Computed values

DFT-PBEsol predicts that AgCs$_{3}$MoO$_{8}$W [P3m1, No. 156] (remark: doubtful) has an orientationally averaged effective hole mass (harmonic average) of 5.319 m_0. r²SCAN+D3(BJ)-ATM gives KS$_{3}$Sn [P$\bar{1}$, No. 2] ((001)-plane biaxial strain: -1.5%) a cell volume per atom of 26.1 Å³ per atom. DFT (r2SCAN) predicts that GaInN$_{2}$ [P$\bar{4}$m2, No. 115] has a shear modulus (VRH average) of 76.01 GPa, an isotropic Young's modulus in the Voigt–Reuss–Hill (VRH) scheme of 197.4 GPa, a largest normal-mode wavenumber at the simulation cell's Brillouin-zone center of 627.7 cm⁻¹, a mixing energy relative to GaN and InN in the F$\bar{4}$3m structure of 51.47 meV/atom, a Hill-averaged Poisson ratio of 0.299 and a polycrystalline longitudinal sound velocity of 6.345 km s⁻¹. DD-r²SCANH predicts that MnAlF5 [Immm] has a magnetic moment of 0.71 μB per atom. DFT (r2SCAN) predicts that Ag1 Cu1 S1 Se3 Sn1 Sr1 [P1, #1] has an orientationally averaged effective hole mass (harmonic average) of 0.747 m_0. LAK gives Cl$_{4}$CsKPd [Pmmm, No. 47] (remark: doubtful) an orientationally averaged effective hole mass (harmonic average) of 3.227 m_0. MACE-MPA-0 (machine-learned potential) predicts that AsBiIrLiO$_{6}$ [R3, No. 146] (remark: doubtful: the cell and its end members may not have kept one structure) has a mixing energy relative to LiIrBi$_{2}$O$_{6}$ and LiIrAs$_{2}$O$_{6}$ in the R3 structure of -11.97 meV/atom. DFT (r2SCAN) predicts that SiW [P2$_{1}$3, No. 198] has a softest optical mode frequency at q = 0 (negative if unstable) of 95.25 cm⁻¹.